First-principles data

## Hf₃C₂Si (space group P6₃/mmc, hexagonal), neutral Si monovacancy, 36-atom cell, from the pure elements
DFT-PBEsol results
defect formation enthalpy ΔHf: 2.44 eV

## Ga₃FeLa₃Ge₂ (space group P6̄2m, hexagonal), (101̄0) facet, 12.3 Å film
DFT-r2SCAN results
average nearest-neighbor distance ⟨dNN⟩: 2.599 Å
separation of the film's two opposite outermost atomic planes: 10.90 Å
minimum nearest-neighbour distance: 2.293 Å

## Ga₃ZnY (space group I4mm, tetragonal), (100) facet, 10.4 Å film
DFT (LDA) results
remark: doubtful: it includes the strain energy of another functional's geometry
E_surf: 1.02 J/m²

## Co₄SrO₈ (space group R3̄m, rhombohedral), neutral Co self-interstitial, 26-atom cell
DFT-r2SCAN results
density of states within about 0.4 eV of the Fermi energy: 0.377 states/eV per atom
DOS spin polarization near EF: -59.89 %
total spin moment per cell: 5 μ_B
maximum site-projected spin moment: 2.442 μ_B